{"compound": "GeTiO3", "space_group": "P4mm, #99", "method": "sX-LDA", "calculated min. direct gap [eV]": 3.999, "median energy of optical transitions [eV]": 7.876}
{"compound": "C4H5N3O2", "space_group": "P1, #1", "system": "uniaxially strained by +3% along [100]", "method": "r2SCAN+rVV10", "harmonic mean of the directional hole effective masses [m0]": 1.348}